Simulation summary

Si impurity in Al36Ga10B2N48 strained by −1%
functional: VASP (PBEsol, Makov-Payne)
(+1/−1) charge transition level (CTL) depth: -0.352 eV
optical ionization energy: 0.866 eV

impurity atom of carbon in the Al26Ga18B4N48 lattice
functional: HSE (32% exact exchange) with Kumagai-Oba charge correction
(+1/−1) charge transition level (CTL) depth: 1.18 eV
effective correlation energy U: 0.977 eV

impurity atom of carbon in the Al20Ga22In6N48 lattice
functional: VASP (PBEsol, Makov-Payne)
(+1/−1) charge transition level (CTL) depth: -0.528 eV
effective correlation energy U: 1.12 eV

Sn impurity in Al27Ga21N48 strained by +1%
functional: VASP (PBEsol, Makov-Payne)
(+1/−1) charge transition level (CTL) depth: -0.259 eV
effective correlation energy U: 0.607 eV
optical ionization energy: 0.927 eV

Sn impurity in Al15Ga33N48 strained by +2%
functional: VASP (PBEsol, Makov-Payne)
(+1/−1) charge transition level (CTL) depth: -0.739 eV
effective correlation energy U: 1.55 eV

impurity atom of germanium in the Al45Ga1B2N48 lattice
functional: HSE (32% exact exchange) with Kumagai-Oba charge correction
(+1/−1) charge transition level (CTL) depth: 0.627 eV
effective correlation energy U: -0.328 eV
optical ionization energy: 2.21 eV

impurity atom of carbon in the Al35Ga9B4N48 lattice
functional: HSE (32% exact exchange) with Kumagai-Oba charge correction
(+1/−1) charge transition level (CTL) depth: 1.38 eV
effective correlation energy U: 1.01 eV

O impurity in Al12Ga36N48 strained by +1.5%
functional: HSE (32% exact exchange) with Kumagai-Oba charge correction
(+1/−1) charge transition level (CTL) depth: -0.269 eV
optical ionization energy: 1.34 eV